Formula  Symmetry  System  Method  Remark  Distance between O and its nearest B neighbour [Å]  Distance between O and its nearest As neighbour [Å]  Separation of oxygen from its 2nd nearest neighbouring arsenic atom [Å]  Interatomic distance r(O–B) to the 2nd through 3rd closest B atoms [Å]
cubic boron arsenide  F-43m  oxygen interstitial (Oᵢ), neutral  GGA-PBEsol  from a small supercell, whose images affect the defect strongly  1.39  1.74  2.35  2.65